Simulation summary

Compound	Space group	Theory	Result
Rb2IrF6	P-3m1, No. 164	HSE	sizes of the largest moments within atomic spheres (Ir) 0.55 μB
LiLa2Ni4Si3	P-4m2, No. 115	r²SCAN	field gradient Vzz (Li) 0.18 ×10²¹ V/m²; field gradient's asymmetry (Li) 0.00; quadrupole coupling size (Li) 0.178 MHz; highest NQR line (Li) 0.089 MHz; field gradient Vzz (La) -10.2 ×10²¹ V/m²; field gradient's asymmetry (La) 0.33
Pt12AlSn3	P4/mmm, No. 123	r²SCAN	electrons per atom (filled shells, Sn 5p) 2.5; band centre from the Fermi level (filled shells, Sn 5p) -5.44 eV
hexagonal BaI2	-	HSE	calculated band gap 3.9 eV
Rb3ScSb2Te6	C2/m	r2SCAN+rVV10	nearest neighbours (Sc–Te) 2.97 Å; nearest neighbours (Sb–Te) 3.08 Å; nearest neighbours (Rb–Te) 3.60 Å
LaMnCoP2	I-4m2, No. 119	r²SCAN	largest spin moment within a sphere 2.86 μB
ordered Ba0.25Ca0.75Zn	P4/mmm, No. 123	r²SCAN	elastic constant (C11) 60.2 GPa; elastic constant (C12) 10.6 GPa; elastic constant (C13) 22.7 GPa; elastic constant (C33) 48.7 GPa; elastic constant (C44) 21.2 GPa; elastic constant (C66) 13.5 GPa
SrMgCuGe2	I-4m2, No. 119	r²SCAN	mean interband ε2 from 800 to 2500 nm 10
Zr3NiPt2ZnIn2	Amm2, No. 38	r²SCAN	interband ε2 (0.5 eV) 24; interband ε2 (0.75 eV) 28; interband ε2 (1 eV) 29; interband ε2 (1.25 eV) 24; interband ε2 (1.5 eV) 28; interband ε2 (2 eV) 26
K3LiCe2S6	C2/m	r2SCAN+rVV10	electron density of states mass 26 m_e; effective density of conduction states at 300 K 3.3e+21 per cm³; distance to the next conduction band 0.00 eV; hole mass 3.7 m_e; hole density of states mass 12 m_e; effective density of valence states at 300 K 1e+21 per cm³
Rb2CoCl4	Pnma	r2SCAN+U+rVV10 shifted to the HSE06 gap	onset of direct absorption at 1 per μm 4.63 eV; calculated onset above band gap 0.09 eV; onset of direct absorption at 10 per μm 4.88 eV; direct absorption at 589 nm 0.00 per μm; efficiency of an ideal solar cell 0.5 μm thick by direct absorption 0.0 %
MnCu6Zn	C2/m, No. 12	r²SCAN	elastic constant (C11) 220 GPa; elastic constant (C12) 125 GPa; elastic constant (C13) 84.3 GPa; elastic constant (C22) 180 GPa; elastic constant (C23) 125 GPa; elastic constant (C33) 221 GPa
BaAu2GaSi	P4/nmm, No. 129	r²SCAN	colour CIELAB (L*) 82; colour CIELAB (a*) -6; colour CIELAB (b*) 12; colour CIELAB (C*) 13
Ce2S5	P42/nmc, No. 137	HSE	calculated band gap 0.0 eV
RbMgCoCl5	C2/c, No. 15	r2SCAN+U+rVV10	formation energy -1.8 eV per atom
filled skutterudite SrRu4As12	-	r²SCAN	reflectance (450 nm) 48 %; reflectance (550 nm) 47 %; reflectance (633 nm) 41 %; reflectance (650 nm) 40 %